DFT results

## baddeleyite (zirconium dioxide), substitutional N impurity at the O site neighboring a substitutional F impurity at the O site
HSE06 results
binding energy E$_b$ (F$_{O}^{+}$ + N$_{O}^{2+}$ ⇌ (F$_{O}$-N$_{O}$)$^{3+}$, energy released on pairing): -0.23 eV
binding energy E$_b$ (F$_{O}^{+}$ + N$_{O}^{-}$ ⇌ (F$_{O}$-N$_{O}$)$^{0}$, energy released on pairing): 0.31 eV
binding energy E$_b$ (F$_{O}^{0}$ + N$_{O}^{-}$ ⇌ (F$_{O}$-N$_{O}$)$^{-}$, energy released on pairing): 0.19 eV